First-principles data

Q: What does PBE give for a neutral N vacancy defect (Vac_N) (site 2 of 4) in Zr2HfN3 [P-3m1, No. 164] (36-atom cell)?
A: The average outward displacement of the defect's nearest neighbors is 0.040 angstrom and the maximum host-atom displacement is 0.075 angstrom.

Q: What does LDA give for AgCo [R-3m, No. 166]?
A: The density of states N(E) averaged over approximately EF ± 0.4 eV is 1.189 states/eV per atom, the spin polarization P close to the Fermi level is -72.80 % and the maximum site-projected spin moment is 1.660 μ_B.